First-principles data

formula, symmetry, method, mean electron effective mass [electron masses]
Na3AuO2, Ibam, r²SCAN, 1.30
Tl2BaTcBr8, P2/m, r²SCAN+rVV10, 8.20